First-principles data

We ran DD-RSH-CAM on substitutional Mn on the Zn site in MgZnO$_{2}$ (I-42d, no. 122) (+0.75% (001) epitaxial strain, dopant fraction 1/8) and found that its computed gap between filled and empty levels is 4.478 eV, its net spin moment of the cell is 5 μB and its largest spin moment on one atom is 4.607 μB.